{"compound": "Al2NP", "space_group": "P3m1", "method": "PW91", "remark": "doubtful: the k-mesh, or the interpolation on it, may be too coarse; without LO-TO splitting", "highest optical phonon frequency at Γ [cm-1]": 630}
{"compound": "MoTi", "space_group": "Pm-3m", "method": "GGA-PBEsol", "remark": "without LO-TO splitting", "highest optical phonon frequency at Γ [cm-1]": 249}
{"compound": "AlBN2", "space_group": "P3m1", "system": "biaxially strained by -2.4% in the (0001) plane, cell otherwise fixed", "method": "GGA-PBEsol", "remark": "without LO-TO splitting", "highest optical phonon frequency at Γ [cm-1]": 1046}
{"compound": "double perovskite InAgCs2F6", "space_group": "Fm-3m", "method": "GGA-PBEsol", "remark": "doubtful; without LO-TO splitting", "highest optical phonon frequency at Γ [cm-1]": 472}